Calculated properties

Q: What does HISS give for the complex formed by a nitrogen substitutional on carbon and nitrogen at an interstitial site (N$_{C}$–N$_{i}$) in 4H-carborundum in P6$_{3}$mc, no. 186 (on the hexagonal site of C, net spin 1 μB at charge +1 and 0 μB at charge 0, in a metastable form at charge +1) (remark: such values missed their lab check)?
A: The relaxation energy in charge state +1, from the equilibrium geometry of charge state 0 is 0.58 eV, the Huang–Rhys factor on the q = +1 potential energy surface, starting from the q = 0 structure is 7.7, the effective vibrational quantum ħΩ at charge +1 along the generalized coordinate Q between charge states +1 and 0 is 71 meV, the relaxation energy in charge state 0, from the equilibrium geometry of charge state +1 is 0.62 eV, the Huang–Rhys factor on the q = 0 potential energy surface, starting from the q = +1 structure is 7.7 and the effective vibrational quantum ħΩ at charge 0 along the generalized coordinate Q between charge states +1 and 0 is 76 meV.

Task: estimate the HSE result for the complex formed by a magnesium substitutional on hafnium and a missing oxygen atom (Mg$_{Hf}$–v$_{O}$) in monoclinic hafnium(IV) oxide (on the O site with 3 Hf neighbours at a mean 2.08 Å, net spin 1 μB at charge +1 and 0 μB at charge 0) (remark: one charge is never the lowest (negative U); from an extrapolated curve; such values missed their lab check).
Answer: relaxation energy in charge state +1, from the equilibrium geometry of charge state 0 1.17 eV and Huang–Rhys factor on the q = +1 potential energy surface, starting from the q = 0 structure 35

Q: What does r²SCAN give for the complex formed by a germanium substitutional on aluminum and a missing nitrogen atom (Ge$_{Al}$–v$_{N}$) in aluminium nitride (net spin 1 μB at charge -1 and 0 μB at charge -2, in a metastable form at charge -2) (remark: one charge is never the lowest (negative U); a lower electronic state was found; such values missed their lab check)?
A: The relaxation energy in charge state -1, from the equilibrium geometry of charge state -2 is 0.95 eV, the Huang–Rhys factor on the q = -1 potential energy surface, starting from the q = -2 structure is 26, the effective vibrational quantum ħΩ at charge -1 along the generalized coordinate Q between charge states -1 and -2 is 31 meV, the relaxation energy in charge state -2, from the equilibrium geometry of charge state -1 is 0.81 eV, the Huang–Rhys factor on the q = -2 potential energy surface, starting from the q = -1 structure is 22 and the effective vibrational quantum ħΩ at charge -2 along the generalized coordinate Q between charge states -1 and -2 is 30 meV.

Task: estimate the DD-r²SCAN result for Sn on Si's site next to a vacancy of Si in alpha-quartz SiO2 in P3221 (net spin 0 μB at charge -2 and 1 μB at charge -3) (remark: the same atoms are lower as another defect; a lower electronic state was found; it has rearranged away from the named sites; one charge is never the lowest (negative U); an unsure charge correction; from an extrapolated curve; such values missed their lab check).
Answer: relaxation energy in charge state -3, from the equilibrium geometry of charge state -2 4.25 eV